Cu2Al2SeS3 (space group C2) by DFT (PBEsol) => harmonic mean of the directional hole effective masses 0.532 m₀, isotropic shear modulus μ (Hill approximation) 34.39 GPa, VRH Young's modulus 91.08 GPa, Poisson's ratio (Hill) 0.324, speed of sound (longitudinal, polycrystalline) 5.796 km s⁻¹
cubic perovskite CsHgF3, -3.6% biaxial strain in the (111) plane by DFT (LDA) (remark: doubtful) => harmonic mean of the directional hole effective masses 0.733 m₀